Computed values

According to r2SCAN, Cu2SnTe3 (space group Imm2) (at p = 2 GPa) has an incompressibility of 61 GPa.
At the r2SCAN level, Ti8Fe3Ag (space group P4/mmm) shows an incompressibility of 147 GPa.
At the PBEsol level, IrNi3Cu4 (space group Cmm2) shows an incompressibility of 213 GPa.
At the PBEsol level, SnGeSeTe (space group Pmmm) shows an incompressibility of 55 GPa.